First-principles data

BaAuSi (#187) was studied in r2SCAN, where its electron-phonon resistivity at 300 K equals 39 micro-ohm cm.
Within r²SCAN+rVV10, MgSnF6 (#148) is found to have a total magnetic moment per atom of 0.0 μ_B/atom.
Within r²SCAN+rVV10, K2PtBi2 (#63) is found to have a calculated density of 6.93 g/cc, an E_compound − E_competing phases of 34 meV/atom, an energy of cohesion of 3.00 eV per atom and a density of states at the Fermi level of 0.60 per eV per atom.
Bi3SBr3 (P21/m) was studied in r²SCAN+rVV10, where its total magnetic moment per atom equals 0.0 μ_B/atom.
Within LDA, PdAu2Cd (#123) is found to have a V/N of 16 Å³ per atom.
Sr2ZrTiO6 (P21/c) was studied in r²SCAN, of the electrons alone, at long wavelengths, where its optical index n equals 2.200 and its refractive index anisotropy (Δn) equals 0.009.
Within derived from perturbation theory for the dielectric response (r²SCAN), K2PdP2 (#63) is found to have a greatest of the three principal refractive indices of 3.13 and a mean Born effective charge Z* of palladium of -0.23 e.
Within r²SCAN+rVV10, Nb2PTe2 (#164) is found to have a total magnetic moment per atom of 0.0 μ_B/atom.
Within r2SCAN, LaBN2 (Cmc21) is found to have a total magnetic moment per atom of 0.0 μ_B/atom.
Within r2SCAN, CaScO2 (#141) is found to have a calculated density of 3.99 g/cc, an E_compound − E_competing phases of 132 meV/atom, an energy of cohesion of 6.05 eV per atom and a density of states at the Fermi level of 0.35 per eV per atom.
ThPd2Ge2 (#139) (element: Ge) was studied in PBEsol, harmonic, where its one-dimensional root mean square displacement of germanium atoms at 298 K (PBEsol) equals 0.092 angstrom.
Within optB88-vdW, Nb2BTe2 (#164) is found to have a V/N of 21 Å³ per atom.
Within r²SCAN+rVV10, Y3Se2I2 (R-3m) is found to have a total magnetic moment per atom of 0.0 μ_B/atom.
Within r²SCAN, averaged at 300 K, BiIrTe (#29) is found to have a direction-averaged hole mass of 0.32 m_e.
Within r2SCAN, Ba2MnZnSb2F2 (#115) is found to have a total magnetic moment per atom of 0.0 μ_B/atom.
ScZrP (Pnma) was studied in r2SCAN, where its solar absorptance of a flat surface equals 48 %, its localized surface plasmon resonance quality factor −ε_1/ε_2 at 633 nm equals 0.00, its R at 633 nm equals 48 %, its polarization-dependent reflectance difference (633 nm) equals 7 points and its intermediate-to-maximum principal plasma frequency ratio equals 1.